First-principles data

- Sc4NiRh2Au in R-3m: r²SCAN plasma frequency 5.85 eV, rms Fermi velocity 6.23 ×10⁵ m/s, resistivity times mean free path 9.21 ×10⁻¹⁶ Ω m², lowest plasma frequency 5.83 eV, highest plasma frequency 5.85 eV, resistivity times mean free path along best axis 9.18 ×10⁻¹⁶ Ω m²
- VPd6Cu5 in Cmmm: r²SCAN plasma frequency 2.95 eV, rms Fermi velocity 3.08 ×10⁵ m/s, resistivity times mean free path 21.2 ×10⁻¹⁶ Ω m², lowest plasma frequency 2.83 eV, highest plasma frequency 3.12 eV, resistivity times mean free path along best axis 20.3 ×10⁻¹⁶ Ω m²
- Y4MgPdZn2 in R-3m: r²SCAN plasma frequency 3.30 eV, rms Fermi velocity 3.88 ×10⁵ m/s, resistivity times mean free path 19.2 ×10⁻¹⁶ Ω m², lowest plasma frequency 3.10 eV, highest plasma frequency 3.40 eV, resistivity times mean free path along best axis 18.2 ×10⁻¹⁶ Ω m²
- Zr2CoSi in Pmc21: r²SCAN plasma frequency 1.75 eV, rms Fermi velocity 2.05 ×10⁵ m/s, resistivity times mean free path 34.9 ×10⁻¹⁶ Ω m², lowest plasma frequency 1.67 eV, highest plasma frequency 1.84 eV, resistivity times mean free path along best axis 33.0 ×10⁻¹⁶ Ω m²
- YbZn2As2 in P-3m1: r²SCAN plasma frequency 1.06 eV, rms Fermi velocity 2.67 ×10⁵ m/s, resistivity times mean free path 146 ×10⁻¹⁶ Ω m², lowest plasma frequency 0.61 eV, highest plasma frequency 1.22 eV, resistivity times mean free path along best axis 117 ×10⁻¹⁶ Ω m²
- Zr2Ti4N3S3 in C2/c: r²SCAN plasma frequency 3.71 eV, rms Fermi velocity 3.99 ×10⁵ m/s, resistivity times mean free path 14.7 ×10⁻¹⁶ Ω m², lowest plasma frequency 2.78 eV, highest plasma frequency 4.11 eV, resistivity times mean free path along best axis 12.2 ×10⁻¹⁶ Ω m²
- Ti2PdAl in P4/mmm: r²SCAN plasma frequency 4.29 eV, rms Fermi velocity 4.45 ×10⁵ m/s, resistivity times mean free path 12.5 ×10⁻¹⁶ Ω m², lowest plasma frequency 3.44 eV, highest plasma frequency 4.66 eV, resistivity times mean free path along best axis 10.4 ×10⁻¹⁶ Ω m²
- CaY5Sb6 in C2/m: r²SCAN+rVV10 plasma frequency 2.74 eV, rms Fermi velocity 6.34 ×10⁵ m/s, resistivity times mean free path 43.1 ×10⁻¹⁶ Ω m², lowest plasma frequency 2.74 eV, highest plasma frequency 2.75 eV, resistivity times mean free path along best axis 43.0 ×10⁻¹⁶ Ω m²
- Cr2MnAl in Immm: r²SCAN plasma frequency 2.51 eV, rms Fermi velocity 2.29 ×10⁵ m/s, resistivity times mean free path 20.0 ×10⁻¹⁶ Ω m², lowest plasma frequency 2.18 eV, highest plasma frequency 2.66 eV, resistivity times mean free path along best axis 17.2 ×10⁻¹⁶ Ω m²
- Mg8InBi6 in R-3: r²SCAN+rVV10 plasma frequency 1.94 eV, rms Fermi velocity 3.85 ×10⁵ m/s, resistivity times mean free path 53.8 ×10⁻¹⁶ Ω m², lowest plasma frequency 1.44 eV, highest plasma frequency 2.14 eV, resistivity times mean free path along best axis 44.3 ×10⁻¹⁶ Ω m²
- Ti5MnGa2 in I4/mmm: r²SCAN plasma frequency 2.91 eV, rms Fermi velocity 3.30 ×10⁵ m/s, resistivity times mean free path 19.6 ×10⁻¹⁶ Ω m², lowest plasma frequency 2.32 eV, highest plasma frequency 3.17 eV, resistivity times mean free path along best axis 16.8 ×10⁻¹⁶ Ω m²
- CrRu2 in C2/m: r²SCAN plasma frequency 3.62 eV, rms Fermi velocity 2.95 ×10⁵ m/s, resistivity times mean free path 12.0 ×10⁻¹⁶ Ω m², lowest plasma frequency 2.94 eV, highest plasma frequency 4.44 eV, resistivity times mean free path along best axis 8.59 ×10⁻¹⁶ Ω m²
- Au7Sn2Ge2 in C2/m: r²SCAN plasma frequency 4.97 eV, rms Fermi velocity 7.30 ×10⁵ m/s, resistivity times mean free path 15.9 ×10⁻¹⁶ Ω m², lowest plasma frequency 3.87 eV, highest plasma frequency 5.97 eV, resistivity times mean free path along best axis 11.6 ×10⁻¹⁶ Ω m²
- Y2Ag6Al in P-3m1: r²SCAN plasma frequency 4.39 eV, rms Fermi velocity 6.11 ×10⁵ m/s, resistivity times mean free path 17.4 ×10⁻¹⁶ Ω m², lowest plasma frequency 4.00 eV, highest plasma frequency 5.08 eV, resistivity times mean free path along best axis 14.0 ×10⁻¹⁶ Ω m²
- LaPd4In6 in I-42m: r²SCAN plasma frequency 2.93 eV, rms Fermi velocity 4.67 ×10⁵ m/s, resistivity times mean free path 29.1 ×10⁻¹⁶ Ω m², lowest plasma frequency 2.53 eV, highest plasma frequency 3.11 eV, resistivity times mean free path along best axis 26.2 ×10⁻¹⁶ Ω m²
- V2Zn in P21/m: r²SCAN plasma frequency 2.92 eV, rms Fermi velocity 2.52 ×10⁵ m/s, resistivity times mean free path 15.6 ×10⁻¹⁶ Ω m², lowest plasma frequency 2.30 eV, highest plasma frequency 3.27 eV, resistivity times mean free path along best axis 12.6 ×10⁻¹⁶ Ω m²
- ScCuZn2 in F-43m: r²SCAN plasma frequency 5.22 eV, rms Fermi velocity 6.54 ×10⁵ m/s, resistivity times mean free path 12.4 ×10⁻¹⁶ Ω m²
- Sr4PdGa3 in Pmm2: r²SCAN plasma frequency 2.66 eV, rms Fermi velocity 3.68 ×10⁵ m/s, resistivity times mean free path 27.1 ×10⁻¹⁶ Ω m², lowest plasma frequency 1.86 eV, highest plasma frequency 3.03 eV, resistivity times mean free path along best axis 20.6 ×10⁻¹⁶ Ω m²
- Sc3ZrPt2 in Pmc21: r²SCAN plasma frequency 2.36 eV, rms Fermi velocity 2.26 ×10⁵ m/s, resistivity times mean free path 22.2 ×10⁻¹⁶ Ω m², lowest plasma frequency 2.10 eV, highest plasma frequency 2.54 eV, resistivity times mean free path along best axis 19.1 ×10⁻¹⁶ Ω m²
- LaY2Cu in P4mm: r²SCAN plasma frequency 2.81 eV, rms Fermi velocity 3.23 ×10⁵ m/s, resistivity times mean free path 22.4 ×10⁻¹⁶ Ω m², lowest plasma frequency 1.28 eV, highest plasma frequency 3.32 eV, resistivity times mean free path along best axis 16.4 ×10⁻¹⁶ Ω m²
- Hf3O in R32: r²SCAN plasma frequency 1.75 eV, rms Fermi velocity 2.67 ×10⁵ m/s, resistivity times mean free path 45.9 ×10⁻¹⁶ Ω m², lowest plasma frequency 1.48 eV, highest plasma frequency 2.19 eV, resistivity times mean free path along best axis 29.3 ×10⁻¹⁶ Ω m²
- Ag2MnBr6 in Pnnm: r²SCAN+U+rVV10 plasma frequency 1.01 eV, rms Fermi velocity 1.39 ×10⁵ m/s, resistivity times mean free path 77.5 ×10⁻¹⁶ Ω m², lowest plasma frequency 0.88 eV, highest plasma frequency 1.14 eV, resistivity times mean free path along best axis 64.9 ×10⁻¹⁶ Ω m²
- V3C in Cmcm: r²SCAN plasma frequency 3.96 eV, rms Fermi velocity 3.80 ×10⁵ m/s, resistivity times mean free path 12.3 ×10⁻¹⁶ Ω m², lowest plasma frequency 3.84 eV, highest plasma frequency 4.12 eV, resistivity times mean free path along best axis 10.8 ×10⁻¹⁶ Ω m²
- ScV2Ni9 in P4/mmm: r²SCAN plasma frequency 1.84 eV, rms Fermi velocity 1.30 ×10⁵ m/s, resistivity times mean free path 21.6 ×10⁻¹⁶ Ω m², lowest plasma frequency 1.17 eV, highest plasma frequency 2.09 eV, resistivity times mean free path along best axis 16.9 ×10⁻¹⁶ Ω m²